Calculated properties

Q: What does PBEsol give for GB diffusion of Si in the Σ5 (210)[001] symmetric tilt GB of fcc Al (remark: the same calculation in r2SCAN missed its lab check)?
A: The total activation energy for diffusion along [001] is 0.50 eV, the total activation energy for diffusion along [1-20] is 0.90 eV, the activation energy in the easiest direction minus the bulk value is -0.78 eV and the Q<sub>gb</sub>,min − Q<sub>bulk</sub> + E<sub>seg</sub> is -1.08 eV.